1. α-gallium oxide, Co-on-Ga substitution (CoGa): r2SCAN meta-GGA nearest-neighbor Co-O distance (charge state -1) 1.99 angstrom, off-center displacement of Co (charge state -1) 0.05 angstrom
2. H-capped Si(110) with H bonded 1:1 to the top-layer Si atoms, surface Si atom (bonded to Si, and to 3 F of the adsorbate; 2.3 Å above the adsorbate-free surface's top heavy atom) beside reacted ClF3 (split into Cl (on Si) and 3 × F (on Si)), coverage 0.80 per nm²: HSE06 ΔSCF on r2SCAN+rVV10 geometries (remark: other products may be lower) EB(Si 2p3/2) (adsorbate-free surface E_vac = 0, calibrated to one experimental line) 107.57 eV, Si 2p3/2 core-level shift with respect to the substrate line 3.62 eV
3. F-covered monoclinic ZrO2(-111), 18.0 F atoms/nm², ligand transfer F* + SiBr4 → Br* + SiFBr3, which hands Br to a top Zr atom (originally bonded to 5 F and 3 O), 1.33 nm² cell: HSE06-D3(BJ)//r2SCAN+rVV10 (remark: not checked against measurements; the starting site has a lower form; the surface is metastable, as it has a lower form) adsorption energy before reaction (negative if bound) -0.71 eV, reaction energy to the adsorbed products, referenced to the separated reactants, excluding desorption -0.36 eV, reaction energy with the surface in its lowest-energy configuration found, separated reactants to separated products -0.15 eV
4. titanium monosilicide (Pnma), La diffusion by exchange with a vacancy, on Si's site, paired with a vacancy of Si, axes b < c < a: optB86b-vdW on r2SCAN geometries (remark: not checked against measurements; activation energies built on it missed their lab check) migration energy along [010] 2.97 eV, upper bound on the migration barrier within the (100) plane 4.51 eV, Em (3D), upper bound 4.56 eV, energy of the highest solute–vacancy exchange transition state above the lowest-energy solute–vacancy pair 2.97 eV